Calculated properties

When the (100) surface of In2GaAl2As5 (space group C2) (9.2 Å film) is calculated with DFT (PBEsol), the surface energy per unit area is 0.87 J/m^2.